Calculated properties

With PBEsol, we obtain for a neutral Zn vacancy (next to 8 Ag and 6 Zn) in RhAg3Zn4 (P4/mmm) (32-atom cell, from the pure elements) a formation enthalpy of 0.72 eV.
With MS-B86bl, we obtain for In2Ga2P3Sb (P3m1) (remark: doubtful: the k-points may have missed a band edge, or a crossing of bands) a calculated HOMO-LUMO gap of 0.162 eV.